Computed values

Compound & Symmetry & Theory & Remark & Result \\
\hline
Ca-Ni-Cu compound Ca2Ni2Cu & Immm, No. 71 & r2SCAN & - & lowest ω_opt(Γ) (< 0 if imaginary) 116.0 cm-1 \\
Nb4Ru2Mo3 & P-3m1 & PET-OMat-S (machine-learned potential) & - & lowest ω_opt(Γ) (< 0 if imaginary) 120.5 cm-1 \\
Ge3Si & P21/m & PBEsol & - & lowest ω_opt(Γ) (< 0 if imaginary) 51.38 cm-1 \\
Rh-Ni-Al compound RhNi3Al4 & P4/mmm, No. 123 & PBEsol & - & lowest ω_opt(Γ) (< 0 if imaginary) 129.6 cm-1 \\
B3 In1 P4 & P-4m2, No. 115 & GFN1-xTB (tight binding) & - & lowest ω_opt(Γ) (< 0 if imaginary) -82.43 cm-1 \\
CaPtN & P42/mmc & PBEsol & - & lowest ω_opt(Γ) (< 0 if imaginary) 63.08 cm-1 \\
Ba-In-Sn compound BaIn6Sn2 & P4/mmm, No. 123 & PET-OMAD-S (machine-learned potential) & doubtful: it relaxed to a cell whose proportions differ from the given one's by over 8% & lowest ω_opt(Γ) (< 0 if imaginary) 23.13 cm-1 \\
Pd-Ni-Co-In compound PdNi2CoIn2 & Cmmm, No. 65 & PET-OMat-S (machine-learned potential) & - & lowest ω_opt(Γ) (< 0 if imaginary) 46.16 cm-1 \\
tetragonal LaOF & P4/nmm & PBEsol & - & lowest ω_opt(Γ) (< 0 if imaginary) 124.5 cm-1 \\
Zr-Ga compound ZrGa6 & Fm-3m, No. 225 & PBEsol & - & lowest ω_opt(Γ) (< 0 if imaginary) 27.80 cm-1 \\
Au-Cd-Bi compound Au6CdBi & Pmm2, No. 25 & PET-MAD-S 1.6 (machine-learned potential) & - & lowest ω_opt(Γ) (< 0 if imaginary) 30.13 cm-1 \\
CuCd2GaTe4 & Pmn21 & PET-OMat-S (machine-learned potential) & - & lowest ω_opt(Γ) (< 0 if imaginary) 29.64 cm-1 \\
Ca2 F2 Te1 & P-3m1, No. 164 & PBEsol & - & lowest ω_opt(Γ) (< 0 if imaginary) 124.4 cm-1; mean high-frequency relative permittivity 4.300; long-wavelength index of refraction (isotropic average) 2.074 \\
Ge6 Si5 Zr1 & C222, No. 21 & PET-OMat-S (machine-learned potential) & - & lowest ω_opt(Γ) (< 0 if imaginary) 58.33 cm-1 \\
Co-Ni-Cu compound CoNiCu5 & Cm, No. 8 & EAM (force field) & - & lowest ω_opt(Γ) (< 0 if imaginary) 109.6 cm-1 \\
CrCo4Al3 & P4/mmm & MACE-MPA-0 (machine-learned potential) & - & lowest ω_opt(Γ) (< 0 if imaginary) 116.2 cm-1 \\